RhCo2Ni (space group Pmm2)
functional: MACE-MPA-0 (machine-learned potential)
energy of formation: 0.0 eV per atom

AuBiSn (space group F4̄3m, cubic)
functional: RPA@r2SCAN
energy relative to the I4mm structure: -25.19 meV/atom

As₂Sb₂TiZr₃ (space group P3m1, trigonal), P3m1 site ordering, fraction of unlike pairs = 20%
functional: TPSS
density of states within about 0.4 eV of the Fermi level: 0.377 states/eV per atom

CoGa₈Lu₂ (space group P4/mmm, tetragonal)
functional: DFT (PBEsol)
volume: 17 Å³ per atom